DFT results

Task: estimate the r2SCAN molecular dynamics result for one impact of a neutral 50 eV Kr atom on clean monoclinic HfO2(-111) surface (normal incidence, aimed 0.1 Å from the highest Hf atom, on a line passing 1.69 Å from O at the top and 0.10 Å from Hf 0.9 Å below the top, slab at 0 K, depth measured below the host's highest atom, negative above it) (remark: one trajectory, not a mean).
Answer: kinetic energy (KE) of the substrate atoms at a simulation time of 40.2 fs 33.82 eV, kinetic energy (KE) of the substrate atoms at a simulation time of 55.8 fs 31.25 eV, kinetic energy (KE) of the substrate atoms at a simulation time of 70.2 fs 23.08 eV, kinetic energy (KE) of the substrate atoms at a simulation time of 83.5 fs 19.81 eV, kinetic energy (KE) of the substrate atoms at a simulation time of 125.4 fs 13.76 eV and kinetic energy (KE) of the substrate atoms at a simulation time of 459.2 fs 10.79 eV

Task: estimate the r2SCAN molecular dynamics result for one impact of a neutral 50 eV Ar atom on hydroxylated α-cristobalite SiO2(101) surface (4.9 ≡Si–OH per nm²) with HCl added at 2.5 per nm² (incident along the normal, on a line that passes 1.64 Å from O 0.3 Å below the top and 1.97 Å from H at the top, slab at 0 K, depths below the host's highest atom, negative above it) (remark: one trajectory, not a mean).
Answer: kinetic energy (KE) of the substrate atoms at a simulation time of 26.1 fs 1.22 eV, kinetic energy (KE) of the substrate atoms at a simulation time of 30.5 fs 2.94 eV, kinetic energy (KE) of the substrate atoms at a simulation time of 40.1 fs 12.88 eV, kinetic energy (KE) of the substrate atoms at a simulation time of 49.9 fs 20.92 eV, kinetic energy (KE) of the substrate atoms at a simulation time of 106.9 fs 15.73 eV and kinetic energy (KE) of the substrate atoms at a simulation time of 285.9 fs 11.11 eV

Task: estimate the r2SCAN molecular dynamics result for one impact of a neutral 25 eV Xe atom on Si(100)-(2×1):H with one H per dimer Si atom (normal incidence, impact parameter 1.92 Å to Si (1.2 Å below the top) and 0.14 Å to another Si (2.5 Å below the top), slab at 0 K, depths below the host's highest atom, negative above it) (remark: one trajectory, not a mean).
Answer: kinetic energy (KE) of the substrate atoms at a simulation time of 63.9 fs 1.41 eV, kinetic energy (KE) of the substrate atoms at a simulation time of 68.3 fs 2.39 eV, kinetic energy (KE) of the substrate atoms at a simulation time of 162.4 fs 3.89 eV, kinetic energy (KE) of the substrate atoms at a simulation time of 279 fs 6.32 eV, kinetic energy (KE) of the substrate atoms at a simulation time of 404.4 fs 4.48 eV and kinetic energy (KE) of the substrate atoms at a simulation time of 571.6 fs 2.78 eV

Q: What does r2SCAN molecular dynamics give for one impact of a neutral 25 eV Ar atom on initially bare TiN(100), after 11.2 exchanges per nm² of N for 2 O (incident along the normal, aimed at a point 0.1 Å from the highest Ti atom, on a line that passes 0.10 Å from Ti at the top and 1.69 Å from O 0.4 Å above the top, slab at 0 K, depths below the host's highest atom, negative above it) (remark: one trajectory, not a mean)?
A: The kinetic energy (KE) of the substrate atoms at a simulation time of 1.2 fs is 0.00 eV, the kinetic energy (KE) of the substrate atoms at a simulation time of 7.1 fs is 0.00 eV, the kinetic energy (KE) of the substrate atoms at a simulation time of 13 fs is 0.00 eV, the kinetic energy (KE) of the substrate atoms at a simulation time of 18.9 fs is 0.01 eV, the kinetic energy (KE) of the substrate atoms at a simulation time of 26.2 fs is 0.96 eV and the kinetic energy (KE) of the substrate atoms at a simulation time of 28.8 fs is 4.02 eV.